We ran DFT (r2SCAN) on Hf3Ga2Al4 (space group C2/m, monoclinic) and found that its mean Bader basin volume V_Bader of Hf is 16.5 Å³, its mean Bader basin volume V_Bader of Ga is 22.4 Å³ and its mean Bader basin volume V_Bader of Al is 16.0 Å³.

When YSc2Ni9 (space group R-3m) is calculated with DFT (r2SCAN), the magnetic moment per atom is 0.15 μ_B/atom.